When a Ga atom (bonded to 4 O; 3.00 Å from the defect) at an O vacancy holding two H (charge 0; as two H on metals; the missing O was bonded to 2 Ga and 1 Zn; nearest metals Ga at 1.7 Å, Ga at 1.9 Å, Zn at 2.0 Å, Ga at 3.0 Å and Ga at 3.2 Å) in Ga-Zn-O in the amorphous phase (Ga:Zn at. ratio 5:1) is calculated with HSE06 on r²SCAN geometries (remark: such values missed their lab check; a learned potential made the glass), the quadrupole coupling C_Q of ⁷¹Ga is 14.6 MHz.
We ran r²SCAN with semicore states on a Ga atom (bonded to 4 O at 1.81 to 1.87 Å) (the higher in coupling of 2 such) in amorphous In-Ga oxide (In:Ga = 1:5) (defect-free, quenched sample 6) (remark: such values missed their lab check; a learned potential made the glass) and found that its quadrupole coupling C_Q of ⁷¹Ga is -15.8 MHz.
We ran LAK on r²SCAN geometries on a Ga atom (bonded to 4 O; 3.01 Å from the defect) at interstitial H (charge -1; as H on metal; nearest metals Ga at 1.5 Å, Ga at 2.5 Å, Ga at 3.0 Å, Ga at 3.1 Å and Ga at 3.3 Å) in In-Ga-O in the amorphous phase (In:Ga at. ratio 1:2) (remark: such values missed their lab check; a learned potential made the glass; usually not the lowest form at this charge; the sign means little, as η is near 1) and found that its quadrupole coupling C_Q of ⁷¹Ga is 20.4 MHz.
When a Ga atom (bonded to 4 O at 1.83 to 1.89 Å) (the lower in coupling of 2 such) in amorphous In-Ga-Zn-O (In:Ga:Zn = 1:4:1) (melt-quench model no. 4, without defects) is calculated with LAK on r²SCAN geometries (remark: such values missed their lab check; a learned potential made the glass), the quadrupole coupling C_Q of ⁷¹Ga is 12.0 MHz.
When a Ga atom (bonded to 5 O at 1.87 to 2.09 Å) in glassy Ga<sub>2</sub>O<sub>3</sub> (melt-quench model no. 5, without defects) is calculated with r²SCAN with semicore states (remark: such values missed their lab check; a learned potential made the glass), the quadrupole coupling C_Q of ⁷¹Ga is -15.2 MHz.
When a Ga atom (bonded to 4 O; 3.66 Å from the defect) at an O vacancy (charge 0; the missing O was bonded to 3 Ga; nearest metals Ga at 1.4 Å, Ga at 2.2 Å, Ga at 2.8 Å, Zn at 3.3 Å and Ga at 3.3 Å) in amorphous Ga-Zn oxide (Ga:Zn = 2:1) is calculated with HSE06 on r²SCAN geometries (remark: such values missed their lab check; a learned potential made the glass), the quadrupole coupling C_Q of ⁷¹Ga is -10.6 MHz.
When a Ga atom (bonded to 4 O; 2.99 Å from the defect) at interstitial H (charge +1; as a hydroxyl; nearest metals Ga at 2.3 Å, Ga at 2.6 Å, In at 2.6 Å, In at 3.0 Å and Ga at 3.0 Å) in amorphous In-Ga-Zn oxide (In:Ga:Zn = 2:3:1) is calculated with r2SCAN meta-GGA (remark: such values missed their lab check; a learned potential made the glass; the sign means little, as η is near 1), the quadrupole coupling C_Q of ⁷¹Ga is 8.1 MHz and the field-gradient asymmetry η is 0.96.